Simulation summary

hafnium dioxide (HfO₂) in #29, zirconium-zirconium pair (Zr_{Hf}–Zr_{Hf}), charge -1, spin 1/2, about C1 symmetry, nucleus: Hf with 7 O at 2.05 to 2.21 Å, 3.4 Å from the atom with the most spin by DD-PBE0 on HSE06 geometries (remark: hardly checked against measurements for such a metal; the electron may be partly the host's own; the isotropic part lacks core polarization) → A_iso(¹⁷⁷Hf) -4.61 MHz, ¹⁷⁷Hf anisotropic hyperfine parameter b (A∥ = a + 2b) 0.86 MHz